Calculated properties

Q: What does MACE-MPA-0 (machine-learned potential) give for BaPdRhGe2 (barium palladium rhodium germanide) in F222, #22 (F222 order) (remark: doubtful)?
A: The energy relative to the I-4m2 order is -13.25 meV/atom.

Q: What does rev-vdW-DF2 give for Ga3B5N5As3 in P3m1 (on the lattice of Al3B5N5As3)?
A: The theoretical band gap is 0.00 eV.

Q: What does HSE06 give for CoPt3Ni4 intermetallic in C2/m, #12 (remark: doubtful: it includes the strain energy of another functional's geometry)?
A: The formation energy is -0.31 eV/atom.

Q: What does PET-OMat-S (machine-learned potential) give for Mo3InO9 (molybdenum indium oxide) in P6mm, #183 (remark: without LO-TO splitting)?
A: The highest zone-center phonon is 784 cm-1.